DFT results

| crystal | system | functional | remark | transition level above valence band of amorphous ZrO2 (0/-1) [eV] | transition level below conduction band of amorphous ZrO2 (0/-1) [eV] | transition level above valence band of amorphous Al2O3 (0/-1) [eV] | transition level below conduction band of amorphous Al2O3 (0/-1) [eV] |
|---|---|---|---|---|---|---|---|
| O vacancy near the amorphous ZrO2/amorphous Al2O3 interface | 0.1 Å from interface 1 in a-Al2O3, coordinated by 1 Al and 2 Zr | DFT-HSE06 | one site in one model; a metastable level; the glass itself may hold the carrier; a nearby site is lower; a lower state of another sort isn't counted; this method missed its lab check | 4.38 | 0.68 | 4.43 | 1.01 |